{"compound": "orthorhombic GaIn2La6Ge", "space_group": "F222, No. 22", "method": "PET-MAD-S 1.6 (machine-learned potential)", "highest zone-centre vibration of the computed cell [cm⁻¹]": 158.4}
{"compound": "orthorhombic PtPdS4", "space_group": "Fdd2, No. 43", "method": "PET-OMat-S (machine-learned potential)", "highest zone-centre vibration of the computed cell [cm⁻¹]": 379.2}
{"compound": "monoclinic ordered Sc0.25Ga0.25Al0.25In0.25N", "space_group": "Pm, No. 6", "method": "PBEsol", "highest zone-centre vibration of the computed cell [cm⁻¹]": 685.2, "energy of mixing from ScGaAl2N4 and ScGaIn2N4 in the Pm structure [meV/atom]": 44.92}
{"compound": "Sn3TeSeS4", "system": "ultrathin sheet", "method": "PBEsol", "highest zone-centre vibration of the computed cell [cm⁻¹]": 325.9, "energy of mixing from Sn3Se2S4 and Sn3Te2S4 as such sheets [meV/atom]": 3.565}
{"compound": "tetragonal TaYSrBaO6", "space_group": "I-4, No. 82", "method": "PBEsol", "highest zone-centre vibration of the computed cell [cm⁻¹]": 802.8}
{"compound": "monoclinic ordered HfTa0.5Nb0.5CrN3", "space_group": "C2, No. 5", "method": "r²SCAN", "remark": "doubtful", "highest zone-centre vibration of the computed cell [cm⁻¹]": 663.8, "energy of mixing from HfNbCrN3 and HfTaCrN3 in the C2/m structure [meV/atom]": -4.539}
{"compound": "Ba3SrTaNbO9", "space_group": "P3m1", "method": "MACE-MPA-0 (machine-learned potential)", "highest zone-centre vibration of the computed cell [cm⁻¹]": 800.2}
{"compound": "monoclinic BaSeAsPO8", "space_group": "Cm, No. 8", "method": "SevenNet-0 (machine-learned potential)", "highest zone-centre vibration of the computed cell [cm⁻¹]": 1056}
{"compound": "orthorhombic ordered Si0.125Ge0.875", "space_group": "Amm2, No. 38", "method": "PET-MAD-S 1.6 (machine-learned potential)", "highest zone-centre vibration of the computed cell [cm⁻¹]": 390.0, "energy of mixing from Si and Ge in the I4/mmm structure [meV/atom]": 3.495}
{"compound": "monoclinic ordered Sn1.5GeSi0.5C", "space_group": "Pm, No. 6", "method": "PET-OMat-S (machine-learned potential)", "highest zone-centre vibration of the computed cell [cm⁻¹]": 1029}
{"compound": "tetragonal PbSn3SSe2Te", "space_group": "I4/mmm, No. 139", "method": "PET-MAD-S 1.6 (machine-learned potential)", "highest zone-centre vibration of the computed cell [cm⁻¹]": 191.5}
{"compound": "trigonal Ni2MnSr3O9", "space_group": "P-3m1, No. 164", "method": "PBEsol", "remark": "doubtful", "highest zone-centre vibration of the computed cell [cm⁻¹]": 620.4}
{"compound": "orthorhombic ordered BiSeI0.5Cl0.5", "space_group": "Pmn21, No. 31", "method": "MACE-MPA-0 (machine-learned potential)", "highest zone-centre vibration of the computed cell [cm⁻¹]": 188.4}
{"compound": "tetragonal TiInAgCu2Se4", "space_group": "P-42m, No. 111", "method": "MACE-MPA-0 (machine-learned potential)", "highest zone-centre vibration of the computed cell [cm⁻¹]": 291.5}
{"compound": "trigonal AgCuTiF8", "space_group": "P3m1, No. 156", "method": "SevenNet-0 (machine-learned potential)", "highest zone-centre vibration of the computed cell [cm⁻¹]": 617.0}
{"compound": "monoclinic RhCoAs2S2", "space_group": "P21, No. 4", "method": "PBEsol", "highest zone-centre vibration of the computed cell [cm⁻¹]": 389.1, "median energy of the optical transitions [eV]": 2.845, "energy of mixing from RhAsS and CoAsS in the P213 structure [meV/atom]": 15.44}